DFT results

Within HSE06, TlMoOCl4 in #5 is found to have a maximum local spin moment of 0.860 μ_B. NiZn5O6 in #12 (+4.5% shear, axes [100] and [010]) was studied in PBEsol+SOC, where its maximum local spin moment equals 1.506 μ_B and its maximum on-site orbital magnetic moment (absolute value) equals 0.141 μ_B.